Calculated properties

formula	space group	method	bulk modulus [GPa]
SrSn2Ge2	P-3m1	PET-MAD-S 1.6 (machine-learned potential)	41
Ga2SiSe	I-42d	DFT-PBEsol	63